We ran LDA on (Li, P)-codoped w-GaN with Li on 8.33% and P on 8.33% of cation sites (stress-free, Ga40Li4P4N48 SQS supercell, one configuration) (remark: not checked against measurements) and found that its static dielectric constant perpendicular to c at fixed strain is 11.12 and its static dielectric tensor component ε33 at fixed strain is 12.96. We ran PBEsol on wurtzite AlN with Ga on 12.5% of the cation sites and Gd on 12.5% of the cation sites (stress-free, one quasi-random Al36Ga6Gd6N48 cell) and found that its static dielectric constant perpendicular to c at fixed strain is 9.82 and its static dielectric tensor component ε33 at fixed strain is 11.62.